DFT results

## Cu3Al2 (space group C2/m)
DFT (PBEsol) results
density of states within about 0.2 eV of the Fermi level: 0.223 states/eV per atom

## monoclinic MoSeTe (space group P2_1/m, No. 11), nanosheet, 2 layers thick
DFT-LDA results
work function: 4.93 eV

## tetragonal BeZnO2 (110) surface (space group I-42d, No. 122), 9.1-Å-thick slab
DFT (PBE) results
surface energy: 1.03 J/m2

## AlGa3N4 (space group Pm-3m)
DFT (PBEsol) results
remark: doubtful
static dielectric constant: 41.1

## Si5GeN8 (space group Pm), O substituting for N (site 2 of 8), 1 in 16
DFT (PBE) results
calculated widest gap near the Fermi level: 3.481 eV
calculated gap between filled and empty levels: 0.000 eV

## tetragonal ordered Ti0.5Zr0.5N (110) surface (space group P4/mmm, No. 123), 4.4-Å-thick slab
r2SCAN+SOC results
work function: 2.47 eV

## SnGe2SiO8 (space group Pm)
MACE-MPA-0+D3(BJ) (machine-learned potential) results
formation energy: -2.09 eV/atom

## triclinic Al5AsP2Sb2 (space group P1, No. 1)
MACE-MPA-0 (machine-learned potential) results
shear modulus (Hill average): 34.87 GPa
Young's modulus (Hill average): 90.22 GPa
highest zone-centre vibration of the computed cell: 381.7 cm⁻¹
energy of mixing from Al5As3Sb2 and Al5P3Sb2 in the C2 structure: 0.087 meV/atom

## zinc-blende SnC (space group F-43m)
MACE-MPA-0+D3(BJ) (machine-learned potential) results
shear modulus (Hill average): 49.64 GPa
Young's modulus (Hill average): 135.0 GPa
elastic constant C11: 194.7 GPa
elastic constant C12: 143.7 GPa
elastic constant C44: 77.36 GPa
Poisson's ratio (Hill average): 0.360

## In6PSb5 (space group P-3m1), (10-10) surface, 3.7 Å film
r2SCAN meta-GGA results
remark: doubtful
density of states within about 0.2 eV of the Fermi level: 0.555 states/eV per atom

## alpha-quartz SiO2 (space group P3221), (0001) surface, 5.5 Å film
vdW-DF-cx results
ionization energy: 8.39 eV
observed: SiO2 (amorphous): ionisation energy = 9.4 eV

## rhombohedral HgCdSTe (11-20) surface (space group R3m, No. 160), 6.6-Å-thick slab
DFT (PBEsol) results
mean distance to the nearest neighbour: 2.567 Å
distance between the film's outermost nuclei: 5.066 Å
shortest distance between two atoms: 2.473 Å

## monoclinic Zn2Ge2As3P (space group C2, No. 5)
DFT (PBE) results
shear modulus (Hill average): 40.05 GPa
Young's modulus (Hill average): 99.13 GPa
highest zone-centre vibration of the computed cell: 337.9 cm⁻¹
energy of mixing from ZnGeP2 and ZnGeAs2 in the I-42d structure: 3.430 meV/atom
Poisson's ratio (Hill average): 0.238
longitudinal speed of sound in a polycrystal: 4.889 km/s

## Mg2TeS (space group P-4m2), neutral Mg interstitial, 32-atom cell
HSE06 hybrid DFT results
calculated widest gap near the Fermi level: 1.308 eV
calculated gap between filled and empty levels: 0.776 eV

## FeNiSi4 (space group R-3m), (11-20) surface, 5.7 Å film
DFT (PBE) results
remark: doubtful
work function: 4.79 eV

## tetragonal RuAl2 (100) surface (space group I4/mmm, No. 139), 7.9-Å-thick slab
DFT (PBE) results
work function: 4.33 eV

## trigonal diiron silicide (10-10) surface (space group P-3m1, No. 164), 10.1-Å-thick slab
DFT (PBEsol) results
net magnetic moment: 0.96 μB/atom

## hexagonal tripotassium phosphide (0001) surface (space group P6_3/mmc, No. 194), 20.3-Å-thick slab
HSE06@PBE results
electron affinity: 1.76 eV

## vanadium aluminium carbide MAX phase (space group P6_3/mmc, No. 194), neutral antisite C on the Al sublattice, cell size N_atoms = 32
r2SCAN meta-GGA results
mean outward shift of the defect site's first shell of neighbours: -0.058 Å
largest shift of a host atom: 0.121 Å

## orthorhombic ZnScAlO4 (space group Imma, No. 74)
r2SCAN meta-GGA results
lattice constant a: 5.839 Å
lattice constant b: 6.059 Å
lattice constant c: 8.416 Å
density: 4.491 g/cm³
mean distance to the nearest neighbour: 1.956 Å
mean distance from Sc to its 6 nearest neighbours: 2.077 Å

## ordered GaSe0.625Te0.375, nanosheet
r2SCAN meta-GGA results
mean electron effective mass: 0.20 m_e

## orthorhombic Ge2N2O (010) surface (space group Cmc2_1, No. 36), 8.7-Å-thick slab
MACE-MPA-0+D3(BJ) (machine-learned potential) results
surface energy: 1.67 J/m2

## trigonal HfSSe (space group P3m1, No. 156), nanosheet, 3 layers thick
rVV10 results
ionization energy: 5.81 eV

## monoclinic ordered MoTe1.5S0.5 (space group Cm, No. 8)
rVV10 results
volume: 24.7 Å³/atom